DFT results

Q: What does PET-OMAD-S (machine-learned potential) give for substitutional yttrium on the hafnium site (Y(Hf)) in Hf3Zn3N (space group Fd-3m) (1 of 12 replaced)?
A: The ΔE_sub is 0.33 eV.

Task: estimate the DFT-r2SCAN result for a (101) film of Sc3PdGa2 (approx. thickness: 9 Å, orientation: {310} (parent cubic basis), substitution: In for outermost Ga).
Answer: work function 3.48 eV